Simulation summary

compound & system & theory & remark & initial-state contribution to the O 1s core-level shift relative to the substrate peak [eV] \\
\hline
α-cristobalite SiO$_{2}$(101) surface with 4.9 single silanol groups per nm² & O atom (bonded to O and Si of the surface) of adsorbed atomic O, areal coverage of 0.61 per square nanometer & r2SCAN ΔSCF on r2SCAN+rVV10 geometries & its lab check passed, but had no case like this; at best metastable, as a reacted form is lower; a bond of the surface opens & 1.24 \\
pristine α-Al$_{2}$O$_{3}$(0001) & surface O atom (bonded to 3 Al, and to Mo of the adsorbate; 0.1 Å below the adsorbate-free surface's top heavy atom) beside the adsorbed product of the step MoF6 → MoF5* + F*, areal coverage of 0.73 per square nanometer & r2SCAN ΔSCF on r2SCAN+rVV10 geometries & its lab check passed, but had no case like this; the product may have lower forms & 1.12 \\